DFT results

compound & space group & method & remark & result \\
\hline
CrW$_{3}$Sb$_{8}$ (chromium tungsten antimonide) & P422 & HSE06 & not the ground state; doubtful & energy of mixing ΔE$_{mix}$ (reference states: CrSb$_{2}$ and WSb$_{2}$, both in space group I4/mcm) -29.94 meV atom⁻¹ \\
Cr$_{3}$WSb$_{8}$ (chromium tungsten antimonide) & P422 & PBEsol & - & energy of mixing ΔE$_{mix}$ (reference states: CrSb$_{2}$ and WSb$_{2}$, both in space group I4/mcm) -5.781 meV atom⁻¹; Poisson's ratio (Voigt–Reuss–Hill average) 0.301; aggregate compressional wave velocity V$_{P}$ 4.091 km/s; transverse acoustic velocity v$_{T}$ in polycrystalline form 2.182 km/s; elastic Debye temperature θ$_{D}$ 267.6 K \\
CrWSb4 & I422 & LDA & doubtful: it includes the strain energy of another functional's geometry & energy of mixing ΔE$_{mix}$ (reference states: CrSb$_{2}$ and WSb$_{2}$, both in space group I4/mcm) -32.75 meV atom⁻¹ \\